DFT results

| Crystal | Case | Theory | Remark | Lower limit of log10 of the uptake rate on F-covered TiN over that on SiO2 (150 °C) | Lower limit of log10 of the uptake rate on F-covered TiN over that on SiO2 (250 °C) | Upper limit of log10 of the uptake rate on F-covered TiN over that on SiO2 (150 °C) | Upper limit of log10 of the uptake rate on F-covered TiN over that on SiO2 (250 °C) |
|---|---|---|---|---|---|---|---|
| TiN(111), with a full layer of F in the places of the next N versus amorphous SiO2 with 4.1 OH per nm² | initial uptake of tricarbonyl(trimethylenemethane)ruthenium after the inhibitor (dimethylamino)trimethylsilane (100 Pa; a full layer wherever it stays), 10 Pa precursor partial pressure | transition-state theory on r²SCAN+rVV10 (no better than guessing on published processes) | this method missed its lab check on sticking probabilities; first steps on ideal surfaces, not a film's selectivity; one patch of a glass that a learned potential made; the limits are for a further step that takes 1 s or no time; the reference surface relaxed to a lower form; the slab has a lower form; this approach missed its lab check on selectivity; uptake on F-covered TiN may be too high; uptake on SiO2 is rough | 12.2 | 10.4 | 15.8 | 15.3 |